{"compound": "UCrSe4", "space_group": "P2/m", "method": "r2SCAN+rVV10", "hole eff. mass (13° from bc-plane normal) [m0]": 1.4, "effective hole mass parallel to b [m0]": 1.6, "hole effective mass mh* at 13° from [001] [m0]": 2.4}
{"compound": "BiHo2Rb3S6", "space_group": "C2/m", "method": "r2SCAN+rVV10", "mh* along a [m0]": 1.0, "effective hole mass parallel to b [m0]": 1.2, "hole effective mass mh* normal to the (001) plane [m0]": 13}
{"compound": "VAuCs2S4", "space_group": "Fddd", "method": "r2SCAN+rVV10", "mh* along a [m0]": 0.90, "hole effective mass along the c axis [m0]": 1.9, "effective hole mass parallel to b [m0]": 5.1}
{"compound": "Rb6BrCl5", "space_group": "C2/m", "method": "r2SCAN+rVV10", "hole mass 13° off [10−1] [m0]": 8.5, "hole mass 13° off [101] [m0]": 15, "effective hole mass parallel to b [m0]": 16}
{"compound": "CrMnCl6", "space_group": "C2", "method": "r2SCAN+U+rVV10", "effective hole mass parallel to b [m0]": 2.1, "m* of holes at 13° from the normal to (001) [m0]": 2.8}
{"compound": "AsTeS2", "space_group": "P1", "method": "r2SCAN+rVV10", "hole mass mh at 6° off the b-axis [m0]": 0.27, "hole eff. mass (17° from bc-plane normal) [m0]": 1.7, "hole effective mass mh* at 17° from [001] [m0]": 4.8}
{"compound": "ScTbGe2O7", "space_group": "C2", "method": "DFT (r2SCAN)", "hole mass 7° off [10−1] [m0]": 1.2, "hole mass 12° off [101] [m0]": 5.2, "effective hole mass parallel to b [m0]": 7.4}
{"compound": "NbO2F", "space_group": "P2_12_12_1", "method": "DFT (r2SCAN)", "mh* along a [m0]": 4.0, "hole effective mass along the c axis [m0]": 5.9, "effective hole mass parallel to b [m0]": 16}
{"compound": "AgPuO5P", "space_group": "C2/c", "method": "DFT (r2SCAN)", "hole effective mass along the c axis [m0]": 1.9}
{"compound": "Cr4O2SeS", "space_group": "Pm", "method": "DFT (r2SCAN)", "hole eff. mass (24° from bc-plane normal) [m0]": 1.6, "hole mass 2° off [10−1] [m0]": 2.4, "effective hole mass parallel to b [m0]": 3.8}
{"compound": "Mg2AgK3Cl9", "space_group": "C2/m", "method": "r2SCAN+rVV10", "effective hole mass parallel to b [m0]": 0.73}
{"compound": "C6H16N6O6", "space_group": "P2_1/c", "method": "r2SCAN+rVV10", "hole mass 23° off [101] [m0]": 20, "hole mass 25° off [10−1] [m0]": 35}
{"compound": "Ba3LaRhO6", "space_group": "R-3c", "method": "DFT (r2SCAN)", "in-plane (ab) hole effective mass [m0]": 6.9, "hole effective mass along the c axis [m0]": 3.2}
{"compound": "MnRa2F6", "space_group": "P-3m1", "method": "r2SCAN+U", "in-plane (ab) hole effective mass [m0]": 11}
{"compound": "Ca3P14", "space_group": "P2_1/c", "method": "DFT (r2SCAN)", "effective hole mass parallel to b [m0]": 0.79, "valence-band hole effective mass at an angle of 16° to a [m0]": 1.4, "m* of holes at 16° from the normal to (001) [m0]": 2.1}
{"compound": "VO(SO4)·3H2O", "space_group": "P21/c", "method": "r2SCAN+U+rVV10", "mh* along a [m0]": 14}
{"compound": "CoMnO4", "space_group": "Pmc21", "method": "r2SCAN+U+rVV10", "effective hole mass parallel to b [m0]": 3.2, "hole effective mass along the c axis [m0]": 4.4, "mh* along a [m0]": 4.5}
{"compound": "Ni2Ag2TeO6", "space_group": "C2/m", "method": "r2SCAN+U", "hole effective mass mh* at 9° from [001] [m0]": 0.79, "effective hole mass parallel to b [m0]": 3.7, "hole eff. mass (9° from bc-plane normal) [m0]": 16}
{"compound": "K3LiCd2H8", "space_group": "P-3m1", "method": "DFT (r2SCAN)", "in-plane (ab) hole effective mass [m0]": 1.7, "hole effective mass along the c axis [m0]": 1.7}
{"compound": "TaIrMgO6", "space_group": "P4_2nm", "method": "DFT (r2SCAN)", "in-plane (ab) hole effective mass [m0]": 4.7, "hole effective mass along the c axis [m0]": 18}
{"compound": "PaCo2LaO6", "space_group": "R-3", "method": "r2SCAN+U", "in-plane (ab) hole effective mass [m0]": 5.3, "hole effective mass along the c axis [m0]": 22}
{"compound": "Na3FeF6", "space_group": "P21/c", "method": "r2SCAN+U", "effective hole mass parallel to b [m0]": 15}
{"compound": "Sr2NpO5(OH)", "space_group": "P1", "method": "DFT (r2SCAN)", "m* of holes at 21° from the normal to (001) [m0]": 4.1, "hole mass 10° off [110] [m0]": 9.3, "hole mass 24° off [1−10] [m0]": 13}
{"compound": "NaMnBr3", "space_group": "R-3", "method": "r2SCAN+U+rVV10", "in-plane (ab) hole effective mass [m0]": 3.4}
{"compound": "BiPbF5", "space_group": "P1", "method": "DFT (r2SCAN)", "hole mass 19° off [1−10] [m0]": 3.0, "hole effective mass at 26° from the normal to the ac plane [m0]": 4.4, "hole effective mass mh* at 16° from [001] [m0]": 8.4}
{"compound": "Co2NiLi3O6", "space_group": "C2/m", "method": "r2SCAN+U", "hole eff. mass (5° from bc-plane normal) [m0]": 1.6, "hole effective mass mh* at 5° from [001] [m0]": 4.0, "effective hole mass parallel to b [m0]": 16}
{"compound": "AlSn4Se6", "space_group": "P1", "method": "r2SCAN+rVV10", "hole effective mass at 8° from the normal to the ac plane [m0]": 0.25, "valence-band hole effective mass at an angle of 12° to a [m0]": 1.3, "hole effective mass mh* at 8° from [001] [m0]": 2.3}
{"compound": "Na6SbP", "space_group": "P-6m2", "method": "r2SCAN+rVV10", "in-plane (ab) hole effective mass [m0]": 0.91, "hole effective mass along the c axis [m0]": 28}
{"compound": "SmTl9Te6", "space_group": "I4/m", "method": "r2SCAN+rVV10", "in-plane (ab) hole effective mass [m0]": 0.38, "hole effective mass along the c axis [m0]": 0.31}
{"compound": "CaB6O10", "space_group": "P2_1/c", "method": "DFT (r2SCAN)", "hole mass 2° off [10−1] [m0]": 7.1, "hole mass 3° off [101] [m0]": 17, "effective hole mass parallel to b [m0]": 28}
{"compound": "Rb3PrBi2Se6", "space_group": "C2/m", "method": "r2SCAN+rVV10", "mh* along a [m0]": 0.75, "effective hole mass parallel to b [m0]": 0.80, "hole effective mass mh* normal to the (001) plane [m0]": 21}
{"compound": "C11H12O5", "space_group": "Cc", "method": "r2SCAN+rVV10", "m* of holes at 18° from the normal to (001) [m0]": 5.9, "valence-band hole effective mass at an angle of 18° to a [m0]": 21}